Computed values

HSE06 on r2SCAN geometries gives the metal atom (of those within 4 Å) whose 1s level changes most at an O vacancy (charge +2) in amorphous In-Zn oxide (In:Zn = 1:1) (remark: such values missed their lab check, which had only other elements; a learned potential made the glass; some sites aren't minima in HSE06; some sites include a lasting rearrangement of the glass) a size of the quadrupole coupling C_Q of ¹¹⁵In (mean over 15 sites where that is In) of 288 MHz, a size of the quadrupole coupling C_Q of ¹¹⁵In (lowest of 15 sites where that is In) of 183 MHz, a size of the quadrupole coupling C_Q of ¹¹⁵In (highest of 15 sites where that is In) of 421 MHz, a scatter (1σ) of the size of the quadrupole coupling C_Q of ¹¹⁵In (over 15 sites where that is In) of 77 MHz, a size of the quadrupole coupling C_Q of ¹¹⁵In (mean over the 5 sites where it's bonded to 4 O) of 316 MHz and a size of the quadrupole coupling C_Q of ¹¹⁵In (mean over the 8 sites where it's bonded to 5 O) of 269 MHz.

r2SCAN meta-GGA gives a metal with a share of the trapped electrons at an O vacancy (charge 0) in non-crystalline In–Ga–Zn oxide with [In]:[Ga]:[Zn] = 4:1:1 (remark: such values missed their lab check, which had only other elements; a learned potential made the glass; some sites may ionize in a larger cell; some sites aren't minima in HSE06; some sites include a lasting rearrangement of the glass) a size of the quadrupole coupling C_Q of ¹¹⁵In (mean over the 7 sites where it's bonded to 5 O) of 183 MHz.

HSE06 on r2SCAN geometries predicts that a metal with a share of the trapped electrons at interstitial H (charge -1; with two electrons trapped on metals) in amorphous InGaZnO$_4$ (remark: such values missed their lab check, which had only other elements; a learned potential made the glass; some sites may ionize in a larger cell; some sites aren't minima in HSE06; most sites include a lasting rearrangement of the glass; most sites are probably less stable than at charge +1) has a size of the quadrupole coupling C_Q of ¹¹⁵In (mean over 68 sites where that is In) of 287 MHz, a size of the quadrupole coupling C_Q of ¹¹⁵In (lowest of 68 sites where that is In) of 131 MHz, a size of the quadrupole coupling C_Q of ¹¹⁵In (highest of 68 sites where that is In) of 507 MHz, a scatter (1σ) of the size of the quadrupole coupling C_Q of ¹¹⁵In (over 68 sites where that is In) of 87 MHz and a size of the quadrupole coupling C_Q of ¹¹⁵In (mean over the 19 sites where it's bonded to 3 O) of 325 MHz.

LAK on r2SCAN geometries gives a metal with a share of the trapped electrons at an O vacancy (charge 0) in non-crystalline In–Ga–Zn oxide with [In]:[Ga]:[Zn] = 3:1:1 (remark: such values missed their lab check, which had only other elements; a learned potential made the glass; some sites may ionize in a larger cell; some sites aren't minima in HSE06; some sites include a lasting rearrangement of the glass) a size of the quadrupole coupling C_Q of ¹¹⁵In (mean over 39 sites where that is In) of 232 MHz, a size of the quadrupole coupling C_Q of ¹¹⁵In (lowest of 39 sites where that is In) of 95 MHz, a size of the quadrupole coupling C_Q of ¹¹⁵In (highest of 39 sites where that is In) of 525 MHz, a scatter (1σ) of the size of the quadrupole coupling C_Q of ¹¹⁵In (over 39 sites where that is In) of 97 MHz, a size of the quadrupole coupling C_Q of ¹¹⁵In (mean over the 6 sites where it's bonded to 3 O) of 313 MHz and a size of the quadrupole coupling C_Q of ¹¹⁵In (mean over the 24 sites where it's bonded to 4 O) of 229 MHz.

HSE06 on r2SCAN geometries predicts that a metal with a share of the trapped electrons at interstitial H (charge -1; with two electrons trapped on metals) in amorphous In-Ga oxide (In:Ga = 3:1) (remark: such values missed their lab check, which had only other elements; a learned potential made the glass; most sites may ionize in a larger cell; some sites aren't minima in HSE06; most sites include a lasting rearrangement of the glass; most sites are probably less stable than at charge +1) has a size of the quadrupole coupling C_Q of ¹¹⁵In (mean over the 13 sites where it's bonded to 5 O) of 217 MHz.

r2SCAN meta-GGA predicts that a metal with a share of the trapped electrons at an O vacancy holding one H (charge -1; with two electrons trapped on metals) in non-crystalline In–Ga–Zn oxide with [In]:[Ga]:[Zn] = 2:3:1 (remark: such values missed their lab check, which had only other elements; a learned potential made the glass; some sites may ionize in a larger cell; some sites aren't minima in HSE06; some sites include a lasting rearrangement of the glass; most sites are probably less stable than at charge +1) has a size of the quadrupole coupling C_Q of ¹¹⁵In (mean over the 3 sites where it's bonded to 5 O) of 224 MHz.

LAK on r2SCAN geometries gives the metal atom (of those within 4 Å) whose 1s level changes most at interstitial H (charge +1) in amorphous In-Ga-Zn oxide (In:Ga:Zn = 1:3:2) (remark: such values missed their lab check, which had only other elements; a learned potential made the glass; some sites include a lasting rearrangement of the glass) a size of the quadrupole coupling C_Q of ¹¹⁵In (mean over 5 sites where that is In) of 218 MHz, a size of the quadrupole coupling C_Q of ¹¹⁵In (lowest of 5 sites where that is In) of 112 MHz, a size of the quadrupole coupling C_Q of ¹¹⁵In (highest of 5 sites where that is In) of 290 MHz and a scatter (1σ) of the size of the quadrupole coupling C_Q of ¹¹⁵In (over 5 sites where that is In) of 77 MHz.

LAK on r2SCAN geometries predicts that the metal atom (of those within 4 Å) whose 1s level changes most at an O vacancy (charge +2) in non-crystalline In–Ga–Zn oxide with [In]:[Ga]:[Zn] = 1:2:1 (remark: such values missed their lab check, which had only other elements; a learned potential made the glass; some sites aren't minima in HSE06; some sites include a lasting rearrangement of the glass) has a size of the quadrupole coupling C_Q of ¹¹⁵In (mean over 6 sites where that is In) of 227 MHz, a size of the quadrupole coupling C_Q of ¹¹⁵In (lowest of 6 sites where that is In) of 154 MHz, a size of the quadrupole coupling C_Q of ¹¹⁵In (highest of 6 sites where that is In) of 308 MHz and a scatter (1σ) of the size of the quadrupole coupling C_Q of ¹¹⁵In (over 6 sites where that is In) of 64 MHz.